First-principles data

According to DFT-PBEsol, CaSb2O6 (space group C2/m, No. 12) (same cell size and shape as CaV2O6) has a lowest zone-centre optic mode frequency (negative when imaginary) of 94.76 cm^-1, an ε∞ (isotropic average) of 3.980 and a directionally averaged long-wavelength refractive index of 1.995.